DFT results

a single Mn adatom at a B step (with a triangular microfacet) of Zn(0001) by r²SCAN+rVV10 (remark: the adatom is metastable, as it's lower once it enters or rearranges the surface) → dNN(Zn) at the step foot 2.60 Å, net Bader charge at the bottom of the step 0.54 e, magnitude of the Hirshfeld-partitioned spin moment at the step foot 4.50 μB